Simulation summary

InGaAlAs₃ (space group P3m1), (112̄0) facet, 8.2-Å-thick slab by PET-OMat-S (machine-learned potential) => surface energy σ 0.51 J m-2
low cristobalite (SiO₂), neutral interstitial H atom, 24-atom simulation cell by DFT-PBE => net spin magnetic moment per cell 1 μ_B
D03 Cu₃Al by DFT-PBE => length of lattice vector a 5.854 Å; vs experimental value: a = 5.84 Å (β1, unstable phase, about 300 C)
SrCaH₄ (space group P4/mmm), O atom occupying a H lattice site, dopant: O, 12.5% by DFT-PBEsol => theoretical widest DOS gap near the Fermi level EF 1.120 eV, theoretical energy gap between occupied and unoccupied states 0.000 eV
Zn₃SSeTe (space group P3m1) by HSE06@PBE => theoretical widest DOS gap near the Fermi level EF 1.093 eV, theoretical energy gap between occupied and unoccupied states 1.093 eV
ZrN (space group P63/mmc), (10-10) surface, 10.9 Å film by optB86b-vdW => electronic DOS in a window of about ±0.2 eV centered on the Fermi energy 0.392 states/eV per atom
InBP2 (space group P3m1) by DFT-PBE => electronic DOS in a window of about ±0.2 eV centered on the Fermi energy 0.105 states/eV per atom
Ge₂SiC (space group R3m), (112̄0) facet, 5.3-Å-thick slab by DFT (LDA) (remark: doubtful) => electronic DOS in a window of about ±0.2 eV centered on the Fermi energy 0.147 states/eV per atom
tetragonal WSi2 (space group I4/mmm), V substituting for W, 20% V by optB86b-vdW => electronic DOS in a window of about ±0.4 eV centered on the Fermi energy 0.229 states/eV per atom
NiCuAl₃ (space group P3̄m1) by DFT-PBEsol => electronic DOS in a window of about ±0.2 eV centered on the Fermi energy 0.187 states/eV per atom, Voigt–Reuss–Hill shear modulus 86.38 GPa, modulus of elasticity (Hill average) 211.7 GPa, second-order elastic constant C11 234.2 GPa, second-order elastic constant C12 84.11 GPa, second-order elastic constant C13 56.47 GPa
Hf₃Sb₂S₃ (space group P6̄2m), (101̄1) facet, 10.0-Å-thick slab by DFT (LDA) => work function φ 5.30 eV
α-cristobalite GeO₂, (001) facet, 7.2-Å-thick slab by HSE06@PBE => valence band maximum below the vacuum level 9.39 eV
BaSrTi2O6 (space group Fm-3m) by DFT-r2SCAN (remark: doubtful: the cell and its end members may not have kept one structure) => mixing energy relative to SrTiO₃ and BaTiO₃ in the I4/mcm structure 7.259 meV per atom
SnGeSe₂ (space group P2₁/m), 2D sheet, 2 ML by rev-vdW-DF2 (remark: doubtful) => cleavage energy 0.42 J m-2
K2RhF6, (10-10) film, about 10 Å thick, with Cs for the outermost K by DFT-r2SCAN => valence band maximum below the vacuum level 4.85 eV
SrInCdSb₂ (space group P3m1) by rVV10 => electronic DOS in a window of about ±0.4 eV centered on the Fermi energy 0.296 states/eV per atom
Ta₂Si (space group I4/mcm) by AM05 => electronic DOS in a window of about ±0.4 eV centered on the Fermi energy 0.587 states/eV per atom
CaMg (space group Cmmm), (100) facet, 3.9-Å-thick slab by DFT-PBE => electronic DOS in a window of about ±0.2 eV centered on the Fermi energy 0.975 states/eV per atom
CdHgI₄ (space group P4̄m2), Te atom occupying an I lattice site (next to 2 Cd), substituted fraction x = 1/16 by PBE+D3(BJ) => length of lattice vector a 4.417 Å, lattice parameter c 12.28 Å, mean distance between the dopant and its 2 nearest neighbours 2.768 Å, ΔV/V (per-atom volumes) -1.145 %
Ga₅P₄As (space group R3m), (112̄0) facet, 7.8-Å-thick slab by PBE+D3 (remark: doubtful: it includes the strain energy of another functional's geometry) => surface energy σ 0.90 J m-2
ScTaO4 (space group I-4m2) by DFT-PBEsol => theoretical band gap Eg 2.67 eV
zincblende CuCl (space group F4̄3m), (110) facet, 11.2-Å-thick slab by DFT-r2SCAN => surface energy σ -0.03 J m-2
NiTe₂, thin film exposing the (101̄0) face, roughly 10 Å in thickness, outermost Te sites occupied by I by DFT-PBE => electronic DOS in a window of about ±0.2 eV centered on the Fermi energy 0.458 states/eV per atom
TiSnS₂Se₂ (space group P2/m), 2D sheet, 1L by r2SCAN+rVV10 => electronic DOS in a window of about ±0.2 eV centered on the Fermi energy 0.167 states/eV per atom